When Ru on Si's site in CoSi2 (Fm-3m) is calculated with r2SCAN + defect scattering theory (remark: not checked against measurements), the residual resistivity in the dilute limit is 22.8 μΩ cm per at.%.
We ran HISS on interstitial H near the Al$_{2}$O$_{3}$/GaN(0001) interface (a-Al$_{2}$O$_{3}$ on Ga-face GaN(0001), interface 1, 3.7 Å into the a-Al$_{2}$O$_{3}$, 1 O neighbours for q = +1, 2 Al for q = -1) (remark: one site in one model; shallow levels aren't counted; its depth differs with its charge) and found that its stable charge with the Fermi level at the VBM of GaN is 1 e and its stable charge with the Fermi level at the CBM of GaN is -1 e.
When an F atom (in F3S; bonded to S; one of 3 alike) of reacted SF6 (split into F3S (on N) and 3 × F (on Al)) on bare AlN(10$\bar{1}$0) surface (surface coverage 1.08 nm⁻²) is calculated with PBEsol ΔSCF on r2SCAN+rVV10 geometries (remark: its lab check passed, but had no case like this; other products may be lower; less sure, as electrons probably drifted into a level that the hole pulls down), the core-level F 1s binding energy (from the vacuum level of the adsorbate-free surface, calibrated to one measured line) is 694.03 eV.
We ran ωB97M-V//ωB97X-D3(BJ) on the gas-phase dissociation BeCl → Be + Cl (remark: not checked against measurements) and found that its bond dissociation energy at 0 K is 3.85 eV.
When gaseous RuH4⁻ (doublet, anion of: ruthenium tetrahydride) is calculated with ωB97X-D3(BJ), the zero-point energy is 0.600 eV, the lowest harmonic wavenumber is 166 cm-1 and the highest harmonic wavenumber is 2062 cm-1.
When (Mg, Si)-codoped w-AlN with Mg on 16.7% and Si on 16.7% of cation sites ((0001) film, equibiaxial strain +2%, one SQS realization (Al$_{32}$Mg$_{8}$Si$_{8}$N$_{48}$), single polarization domain) is calculated with r2SCAN meta-GGA (remark: the same calculation in r2SCAN+rVV10 missed its lab check), the piezoelectric constant d33,f of a clamped film (along its normal) is 6.11 pm/V.
We ran LAK on r2SCAN geometries on a Zn atom (bonded to 4 O; 3.36 Å from the defect) at interstitial H (charge -1; as H on metal; nearest metals Zn at 1.6 Å, Zn at 1.8 Å, Ga at 3.0 Å, Zn at 3.4 Å and Zn at 3.4 Å) in a-InGaZnO$_{4}$ (cooling rate 3 K/ps) (remark: such values missed their lab check; a learned potential made the glass; usually not the lowest form at this charge; includes a lasting rearrangement of the glass) and found that its quadrupole coupling C_Q of ⁶⁷Zn is 25.3 MHz.
We ran rev-vdW-DF2//r2SCAN+rVV10 on the reaction O-H* + HfCp(NMe2)3 → O-Hf(C5H5)(NMe2)2* + HNMe2 (HfCp(NMe2)3 = (cyclopentadienyl)tris(dimethylamido)hafnium) at a full inhibitor layer of pivalic acid (bound by tBuCOOH + OH* → C5H9O2* + H2O; 3.3 per nm²) on amorphous HfO$_{2}$ with 6.7 OH/nm² (1.19 nm² surface unit cell) (remark: not checked against measurements; a surface atom is drawn up, over an unknown barrier; an unconfirmed saddle; one patch of a glass that a learned potential made) and found that its transition-state energy (relative to the separated reactants) is 2.07 eV, its activation barrier (from the adsorbed state) is 2.67 eV and its shift of the transition-state energy by the inhibitor (inhibited less uninhibited surface, each at its best site) is 3.47 eV.
We ran r2SCAN+rVV10 on the reaction toluidine → C7H8N* + H* (by N-H scission; toluidine = p-toluidine) on bare Ru(0001) surface (1.01 nm² surface unit cell) (remark: not checked against measurements) and found that its reaction energy (from the separated reactants to the adsorbed products, with the surface annealed) is -3.65 eV.
We ran PBEsol + Boltzmann transport with electron-phonon scattering on B2 LuMg (Pm-3m) (remark: the same calculation in r2SCAN missed its lab check on Hall coefficients for a constant mean free path) and found that its ordinary weak-field Hall coefficient at 295 K (negative if electron-like) is -1.46 ×10⁻¹⁰ m³/C and its phonon-limited Hall mobility at 295 K is 5.8 cm²/(V s).
We ran RPBE//rev-vdW-DF2 on HCN* → CH* + N* on the Mo/N-terminated β-Mo$_{2}$N(001) surface (remark: not checked against measurements) and found that its reaction energy (each species adsorbed separately) is -0.91 eV.
When benzene adsorbed on bare monoclinic WO3(001) (undissociated, 0.92 molecules/nm²) is calculated with r2SCAN+rVV10, the adsorption energy (negative if bound) is -0.60 eV.
When Cp adsorbed on Co/Si-terminated CoSi(100) is calculated with rev-vdW-DF2, the shortest bond from adsorbate C to surface Si is 2.01 Å, the shortest bond from adsorbate C to surface Co is 2.13 Å and the longest C-C bond length within the adsorbate is 1.50 Å.
We ran DFT-LDA on AP-stacked bilayer HfS$_{2}$ along the sliding path from AbC AcB to AbC BaC (layers pressed together at 1 GPa, registry given from bottom to top, anions as capital letters) (remark: not checked against measurements) and found that its 2D elastic constant C11 of one layer is 86.6 N/m and its 2D elastic constant C12 of one layer is 15.0 N/m.
We ran transition-state theory on rev-vdW-DF2//r2SCAN+rVV10 on bis(ethylbenzene)molybdenum adsorbed on methylated amorphous SiO2 (a model of SiOCH), with 2.8 Si-CH3 and 1.4 OH per nm² (1.45 nm² cell) (remark: not checked against measurements; one patch of a glass that a learned potential made; the slab may have a lower form) and found that its Arrhenius activation energy of molecular desorption (250 °C) is 0.67 eV, its log10 of the rate constant of molecular desorption in s⁻¹ (150 °C) is 10.3, its log10 of the rate constant of molecular desorption in s⁻¹ (250 °C) is 11.8 and its log10 of the rate constant of molecular desorption in s⁻¹ (350 °C) is 12.8.
We ran r2SCAN+rVV10 on Sn-doped brookite TiO$_{2}$ (3 Sn on Ti sites per 8 f.u.) (one SQS supercell, lattice and ions fully relaxed) (remark: this method missed its lab check; these methods wrongly put other TiO2 phases below rutile; the brookite cell's phonons weren't tested) and found that its energy relative to the rutile phase is 54.3 meV per formula unit.
We ran r2SCAN meta-GGA on heavily doped SiGe (F-43m) with 3.7% substitution of Ge by N ([N] = 8.7×10²⁰ cm⁻³) (periodically doped ordered alloy, neutral dopants in the 3m-symmetric configuration, cell held at the pristine r2SCAN size and shape, no spin-orbit interaction) (remark: not checked against measurements; another form is close in energy, and other methods may prefer it; other states lie between the host-like edges) and found that its computed change in the band gap on doping (between the host-like band edges) is -0.016 eV.
When dissociative electron ionisation of an isolated CH$_{3}$CHF$_{2}$ molecule into CHF$_{2}$⁺, neutral CH$_{3}$ and 2 outgoing electrons (parent molecule: 1,1-difluoroethane) is calculated with CCSD(T)//ωB97X-D3(BJ), the thermochemical threshold energy at 0 K is 12.78 eV.
We ran LAK on r2SCAN geometries on a Zn atom (bonded to 3 O; to 4 O without the defect; 1.57 Å from the defect) at an O vacancy (charge 0; the missing O was bonded to 1 Ga and 3 Zn; nearest metals Zn at 1.3 Å, Zn at 1.6 Å, Zn at 1.8 Å, Ga at 2.3 Å and Zn at 3.3 Å) in amorphous gallium-zinc oxide (1:5 Ga:Zn) (remark: such values missed their lab check; a learned potential made the glass) and found that its quadrupole coupling C_Q of ⁶⁷Zn is 10.7 MHz.
We ran RPBE ΔSCF on r2SCAN+rVV10 geometries on a surface Mo atom (bonded to 2 O and 10 Mo, and to Cl of the adsorbate; 1.1 Å below the adsorbate-free surface's top heavy atom) beside adsorbed atomic Cl on O(2×1)/Mo(110) with threefold-hollow adsorption at θ_O = 0.5 (surface coverage 0.89 nm⁻²) and found that its core-level Mo 3d5/2 binding energy (from the Fermi level, calibrated to one measured line) is 228.31 eV and its core-level Mo 3d5/2 binding-energy shift (relative to the substrate's own line) is 0.42 eV.
When solid Sn(tBu)Cl3 (molecular crystal, space group P21/m, 2 formula units per primitive cell) is calculated with rev-vdW-DF2, the density is 2.098 g/cm³, the lattice constant along the unique axis is 10.060 Å and the lowest optical phonon wavenumber at Γ is 29 cm-1.
We ran HSE06 hybrid DFT on an Al atom (bonded to 4 O at 1.75 to 1.84 Å; 1.1 Å into the amorphous Al2O3 from the interface) in a stack of Al2O3 on In-terminated InP(001) (remark: one small model of the interface) and found that its intrinsic-atomic-orbital (IAO) charge of Al (ground state) is 1.32 e.
We ran ωB97M-V/C-PCM//B3LYP-D4 on the cleavage of the Si–Br bond in the SiH(SiH$_{3}$)$_{2}$–Br cluster model of halogen-etched silicon by HF$_{2}$⁻ in aqueous solution (associative pathway, 3 additional explicit waters, etchant concentration 1 mol/L) (remark: this method missed its lab check) and found that its Gibbs energy barrier at 25 °C (largest rise from the reactants or any minimum reached first) is 75.6 kJ/mol and its log10 of the Eyring rate per bond in s⁻¹ (25 °C, 1 mol/L of etchant) is -0.4.
When a (101) slab of NiSi (No. 62) (outer planes as cut: Si/Si/Si/Si at depths of 0.0/0.6/1.4/2.0 Å, axes: 5.2 × 3.4 × 5.6 Å) is calculated with rev-vdW-DF2 (remark: not checked against measurements), the work function is 4.90 eV. Experiment gives NiSi (Pnma) a work function of 4.82 eV.